Simulation summary

compound	space group	case	method	remark	result
MnFeCo2Ni4	P4mm	-	DFT (PBEsol)	-	lattice parameter a 3.487 angstrom; lattice constant c 6.995 angstrom
SrMg6In6	C2/m, #12	-	DFT (r2SCAN)	-	lattice parameter a 12.17 angstrom; b 9.849 angstrom; lattice constant c 6.163 angstrom
TaNbO5	P2/m, #10	-	DFT (r2SCAN)	-	lattice parameter a 6.216 angstrom; b 3.782 angstrom; lattice constant c 7.337 angstrom
GdSnO	P4/nmm, #129	O-site N (NO), 1 in 8	DFT (PBEsol)	-	lattice parameter a 3.950 angstrom; lattice constant c 7.885 angstrom; average distance from the dopant site to its 4 nearest neighbors 2.216 angstrom; ΔV/V (per-atom volumes) 1.222 %
Ir5Co9	P3m1, #156	-	DFT (PBEsol)	-	lattice parameter a 2.615 angstrom; lattice constant c 28.36 angstrom
Y6ZnTe3S2	C2/m, #12	S-site Se (SeS), 1 in 6	DFT (r2SCAN)	-	lattice parameter a 7.186 angstrom; b 12.42 angstrom; lattice constant c 7.418 angstrom; average distance from the dopant site to its 6 nearest neighbors 2.907 angstrom; ΔV/V (per-atom volumes) 0.711 %
BaCaCuBiO5	P4mm, #99	Ca-site K (KCa), 1 in 4	DFT (PBEsol)	-	lattice parameter a 3.987 angstrom; lattice constant c 8.556 angstrom; average distance from the dopant site to its 8 nearest neighbors 2.705 angstrom; ΔV/V (per-atom volumes) 0.546 %
TaCr2	Fd-3m	Sc substituting for Ta, 1 in 8	DFT (r2SCAN)	-	lattice parameter a 6.908 angstrom; average distance from the dopant site to its 16 nearest neighbors 2.902 angstrom; ΔV/V (per-atom volumes) 0.639 %
Cs2NaLi3As2	Pm, #6	Na-site Hg (HgNa), 1 in 4	DFT (r2SCAN)	-	lattice parameter a 6.917 angstrom; b 4.617 angstrom; lattice constant c 7.232 angstrom; average distance from the dopant site to its 6 nearest neighbors 2.850 angstrom; ΔV/V (per-atom volumes) 0.335 %
SrLaCu2As2	P-3m1, #164	-	DFT (r2SCAN)	-	lattice parameter a 4.191 angstrom; lattice constant c 8.636 angstrom
LiSn15Se16	Im-3m	-	DFT (r2SCAN)	-	lattice parameter a 11.95 angstrom
Sr3PtSn3	P-1	-	DFT (r2SCAN)	-	lattice parameter a 4.820 angstrom; b 6.388 angstrom; lattice constant c 15.10 angstrom
WIr8	I4/mmm	-	DFT (r2SCAN)	-	lattice parameter a 8.190 angstrom; lattice constant c 3.850 angstrom; calculated density 22.14 g/cm^3; nearest-neighbor distance averaged over all atoms 2.690 angstrom; closest atom–atom distance 2.661 angstrom
HfFePdAl	I-4m2, #119	Al-site Ni (NiAl), 1 in 8	DFT (PBEsol)	-	lattice parameter a 4.350 angstrom; lattice constant c 6.174 angstrom; average distance from the dopant site to its 8 nearest neighbors 2.685 angstrom; ΔV/V (per-atom volumes) -0.948 %
MgBeZn2Te4	P3m1, #156	-	DFT (r2SCAN)	-	lattice parameter a 4.284 angstrom; lattice constant c 14.27 angstrom
Zr5RuSb3	P63/mcm, #193	Sb-site Pb (PbSb), 1 in 12	DFT (r2SCAN)	-	lattice parameter a 8.699 angstrom; lattice constant c 5.885 angstrom; average distance from the dopant site to its 13 nearest neighbors 3.262 angstrom; ΔV/V (per-atom volumes) 0.559 %
chalcopyrite ZnSnAs2	I-42d	Ir substituting for Sn, 25% Ir	DFT (r2SCAN)	-	lattice parameter a 5.812 angstrom; lattice constant c 11.54 angstrom; average distance from the dopant site to its 4 nearest neighbors 2.378 angstrom; ΔV/V (per-atom volumes) -3.701 %
Li5NBr2	Immm, #71	Br-site Se (SeBr), 1 in 8	DFT (r2SCAN)	-	lattice parameter a 3.921 angstrom; b 5.999 angstrom; lattice constant c 11.52 angstrom; average distance from the dopant site to its 6 nearest neighbors 2.549 angstrom; ΔV/V (per-atom volumes) -1.336 %
La2W2O9	P-1, #2	O-site P (PO) (site 7 of 9), 1 in 18	hybrid DFT (HSE06)	-	lattice parameter a 7.093 angstrom; b 7.360 angstrom; lattice constant c 7.386 angstrom; ⟨d_NN⟩ at the dopant site 2.304 angstrom; ΔV/V (per-atom volumes) 3.368 %
La9AlSn2	P4/mmm, #123	Sn-site Pb (PbSn), 1 in 4	DFT (r2SCAN)	-	lattice parameter a 5.033 angstrom; lattice constant c 15.12 angstrom; average distance from the dopant site to its 12 nearest neighbors 3.591 angstrom; ΔV/V (per-atom volumes) 0.355 %
Sn5Ge7	P3	Mn substituting for Sn (next to 1 Ge and 3 Sn), 1 in 15	DFT (r2SCAN)	-	lattice parameter a 7.322 angstrom; lattice constant c 7.093 angstrom; average distance from the dopant site to its 4 nearest neighbors 2.619 angstrom; ΔV/V (per-atom volumes) -1.133 %
Hf5RuZn4	P4/mmm, #123	-	DFT (r2SCAN)	-	lattice parameter a 3.258 angstrom; lattice constant c 16.47 angstrom
LiSrBi	Pnma, #62	-	DFT (r2SCAN)	-	lattice parameter a 8.192 angstrom; b 4.912 angstrom; lattice constant c 8.661 angstrom
Sr2ZnO3	Pnma, #62	O-site Br (BrO) (site 1 of 3), 1 in 24	DFT (r2SCAN)	-	lattice parameter a 7.321 angstrom; b 3.530 angstrom; lattice constant c 14.11 angstrom; average distance from the dopant site to its 2 nearest neighbors 2.560 angstrom; ΔV/V (per-atom volumes) 4.061 %
φ-AgIn2	I4/mcm	Li substituting for In, 1 in 16	DFT (r2SCAN)	doubtful: the k-mesh, or the interpolation on it, may be too coarse	lattice parameter a 6.855 angstrom; lattice constant c 5.671 angstrom
Zr3Se4	C2/m, #12	-	DFT (r2SCAN)	-	lattice parameter a 14.44 angstrom; b 3.692 angstrom; lattice constant c 6.737 angstrom; calculated density 6.124 g/cm^3; nearest-neighbor distance averaged over all atoms 2.705 angstrom; conventional unit-cell parameter β 117.1 degrees
hexagonal zirconium monoxide	-	-	DFT (r2SCAN)	-	lattice parameter a 5.284 angstrom; lattice constant c 3.194 angstrom
ScPt6Zn	P4/mmm, #123	-	DFT (r2SCAN)	-	lattice parameter a 3.943 angstrom; lattice constant c 7.843 angstrom
ZrAu	P4/mmm, #123	-	DFT (r2SCAN)	-	lattice parameter a 3.121 angstrom; lattice constant c 4.015 angstrom; calculated density 12.24 g/cm^3; nearest-neighbor distance averaged over all atoms 2.983 angstrom; closest atom–atom distance 2.983 angstrom
W2SSe3	Pmm2, #25	Se-site Sb (SbSe) (site 1 of 3), 1 in 12	r2SCAN+D3(BJ)	-	lattice parameter a 3.268 angstrom; b 13.12 angstrom; lattice constant c 5.652 angstrom; average distance from the dopant site to its 3 nearest neighbors 2.759 angstrom; ΔV/V (per-atom volumes) 1.472 %
MnIr2Al4	-	(0001) film, about 13 Å thick (on the ordered crystal's own axes)	DFT (PBEsol)	-	lattice parameter a 4.212 angstrom; nearest-neighbor distance averaged over all atoms 2.500 angstrom; thickness t measured between outermost atomic centres 11.68 angstrom
CrHfCN	P4/mmm, #123	C-site Si (SiC), 1 in 8	DFT (PBEsol)	-	lattice parameter a 3.192 angstrom; lattice constant c 4.294 angstrom; average distance from the dopant site to its 6 nearest neighbors 2.364 angstrom; ΔV/V (per-atom volumes) 3.731 %